{"compound": "ordered AgSn₀.₅Ge₀.₅SiP₃", "space_group": "P1, triclinic", "system": "P1 order with 50% unlike pairs", "method": "LDA", "remark": "doubtful: it includes the strain energy of another functional's geometry", "energy relative to the P1 ordering with 71% unlike pairs [meV atom⁻¹]": -1.044}